DFT results

crystal; space group; case; theory; remark; result
AlGeTe; R-3m; -; DFT-HSE06; -; calculated least direct gap 1.30 eV
Sc3PtAl3Si2; P-62m; -; DFT-r2SCAN; -; magnetic moment 0.0 μB/atom
Al₁₀Fe₂Tb; Cmcm; -; DFT-r2SCAN; -; formation energy -0.3 eV/atom
CuAgSe₂; P2₁/c; -; DFT-HSE06; -; calculated band gap 0.8 eV
BiYCaSrO₆; P-1; -; AMSET (on r²SCAN's bands); -; "mobility of electrons in the photodiode 22.7 cm²/(V s); mobility of holes in the photodiode 1.7 cm²/(V s)"
PtIn6Ge2O9; Fm-3m; -; DFT-r2SCAN; -; "density 7.55 g/cm³; energy above competing phases -17 meV/atom; cohesive energy 4.56 eV/atom"
YInSe3; R3m; bands: hse06, direction: fastest, kelvin: 300, field: 100, length: 50, height: 0.3; ensemble Monte Carlo (on r²SCAN's valleys corrected by HSE06, with an input set by hand); with an input chosen by hand; "maximum drift velocity of electrons 0.99 10⁷ cm/s; field at which electrons reach 90% of their maximum velocity 31 kV/cm; field at the electrons' peak velocity 42 kV/cm; fall of the electrons' velocity between the field of its maximum and twice that field 31 %; drift velocity of electrons at 100 kV/cm 0.61 10⁷ cm/s; mean energy of electrons at 100 kV/cm 0.316 eV"
Mn₃V₃Si₂ (11-20); R3m; -; DFT-r2SCAN; -; work function 4.7 eV